Simulation summary

LAK on r2SCAN geometries gives an O atom (bonded to 3 Ga; 3.96 Å from the defect) at interstitial H (charge -1; as a hydroxyl; nearest metals Zn at 2.5 Å, In at 2.8 Å, Ga at 2.9 Å, In at 2.9 Å and Ga at 3.5 Å) in amorphous InGaZnO4 of low density (4.75 g/cm³) (remark: such values missed their lab check; a learned potential made the glass; it may ionize in a larger cell; metals trap two of the electrons, and in HSE06 such forms are almost never as stable as charge +1; includes a lasting rearrangement of the glass) a ¹⁷O quadrupole coupling constant (C_Q) of 4.53 MHz.